DFT results

HCl adsorbed on Ir(111) with a precoverage of 5.8 CO nm⁻², A = 1.03 nm² | RPBE//rev-vdW-DF2 (remark: the same calculation in rev-vdW-DF2 missed its lab check on clean surfaces; it binds differently on the clean surface) | adsorption energy difference from the bare surface (positive if weaker): -0.02 eV
CaPtSi in Pnma, r2SCAN structure, axes b < a < c | PBEsol | ρ₀λ product along a (constant mean free path approximation): 20.9 ×10⁻¹⁶ Ω m² | product of bulk resistivity and electron mean free path for current along b, with constant mean free path: 12.3 ×10⁻¹⁶ Ω m² | ρ₀λ product along c (constant mean free path approximation): 16.8 ×10⁻¹⁶ Ω m² | resistivity × mean free path (constant MFP, based on direction-averaged conductivity): 15.9 ×10⁻¹⁶ Ω m²
gas-phase dissociative ionization e⁻ + WCp(CO)(NO) → W(CO)(NO) + Cp⁺ + 2 e⁻ | PBE0-D3(BJ)//ωB97X-D3(BJ) (remark: not checked against measurements; the double hybrid and the other functionals disagree; a ground state's spin is unsure) | thermochemical onset at 0 K: 13.24 eV
a-InGaZnO (In:Ga:Zn = 3:1:1), O atom (bonded to 1 In and 2 Ga; 2.23 Å from the defect) at an O vacancy (charge +2; the missing O was bonded to 3 In and 1 Ga; nearest metals Ga at 2.1 Å, In at 2.5 Å, In at 2.5 Å, In at 2.7 Å and In at 3.3 Å) | LAK on r2SCAN geometries (remark: such values missed their lab check; a learned potential made the glass) | ¹⁷O quadrupolar coupling constant C_Q: 5.74 MHz
amorphous Al2O3 with 7.2 OH per nm², MoCl5 adsorbed on a full inhibitor layer of HCOOH (bound by HCOOH + OH* → CHO2* + H2O; 4.5 per nm²), less one molecule per cell,, 1.11 nm² cell | transition-state theory on r2SCAN+rVV10 (remark: not checked against measurements; one patch of a glass that a learned potential made; the slab has a lower form; with estimated vibrations) | Arrhenius activation energy of molecular desorption at 400 °C: 1.51 eV | log10(ν_des / s⁻¹) for desorption of the intact molecule at 400 °C: 17.5 | log10 of the molecular desorption rate constant in s⁻¹ at 250 °C: 2.9 | log10 of the molecular desorption rate constant in s⁻¹ at 400 °C: 6.2 | log10 of the molecular desorption rate constant in s⁻¹ at 550 °C: 8.3
BH3/Ge(100)-p(2×2), clean surface with buckled dimers, molecular adsorption, coverage 0.78 nm⁻² | r2SCAN+rVV10 | net Bader charge of the adsorbate: -0.32 e | VL shift upon adsorption: 0.16 eV
4H-SiC, phosphorus substitutional on silicon complexed with a vacancy on the carbon sublattice, 4H polytype, charge 0, spin 1/2, on the quasi-cubic site of C and the quasi-cubic site of Si, about Cs symmetry, nucleus: P with 3 C at 1.85 to 1.86 Å, part of the defect, 3.13 Å from the atom with the most spin | DD-PBE0 on HSE06 geometries | Voronoi atomic spin population ρ: 0.029 electrons
a-InGaO (In:Ga = 3:1), In atom (neighbours O at 2.10, 2.15, 2.16, 2.19, 2.36 and 2.36 Å; nearest metal In at 3.12 Å; 4.72 Å from the defect) at an O vacancy holding one H (charge 0; as H on metal; the missing O was bonded to 4 In; nearest metals In at 1.9 Å, In at 2.0 Å, In at 2.4 Å, In at 3.8 Å and In at 3.8 Å) | r2SCAN (remark: a learned potential made the glass; it may ionize in a larger cell; this form is never the stable one in HSE06) | s-channel spin population in the atom's projector augmented-wave sphere: 0.005 electrons | on-site p spin magnetisation within the PAW radius: 0.002 electrons | l = 2 spin population in the atom's PAW augmentation sphere: 0.001 electrons